r²SCAN with spin-orbit coupling, self-consistent predicts that Ba2ZnReO6 [Fm-3m] (remark: hardly tested for such a crystal) has a magnetic anisotropy energy density K calculated self-consistently with r²SCAN of -14.31 MJ/m³ and a magnetocrystalline anisotropy energy (MAE) per magnetic atom from self-consistent r²SCAN calculations of -11.873 meV.

DFT (r2SCAN) gives Sn₂Nb₃TiC₂ [P3m1, no. 156] a G of 80 GPa and an elastic modulus of 204 GPa.

the study of a defect (r²SCAN, against HSE06's band edges) gives a substitutional Si impurity at the S site (SiS) in In₂ZnAg₂S₅ [Cm, no. 8] a defect formation enthalpy at mid-gap EF under the growth conditions most favourable to the defect of 3.08 eV.

DFT (r2SCAN) gives Mg₄Er₃ [I4/mmm, no. 139] (remark: 4f levels left out) a computed bandgap energy of 0.00 eV.